Calculated properties

When Os on Zn's site in wurtzite ZnO (P63mc) (charge +3, spin 1/2, about Cs symmetry, nucleus: Zn with 4 O at 1.95 to 2.08 Å, 3.43 Å from the atom with the most spin) is calculated with DD-PBE0 on HSE06 geometries, the zinc-67 nuclear quadrupole coupling constant (NQCC) is 15.0 MHz and the site spin magnetisation (Voronoi-cell integration) is 0.006 electrons.

We ran DD-PBE0 on HSE06 geometries on a defect pair of iron at the gallium position and zinc at the gallium position in wurtzite gallium nitride (P6₃mc, hexagonal) (charge 0, spin 2, about C1 symmetry, nucleus: Zn with 4 N at 1.99 to 2.13 Å, part of the defect, 3.19 Å from the atom with the most spin) and found that its zinc-67 nuclear quadrupole coupling constant (NQCC) is 25.7 MHz and its site spin magnetisation (Voronoi-cell integration) is -0.008 electrons.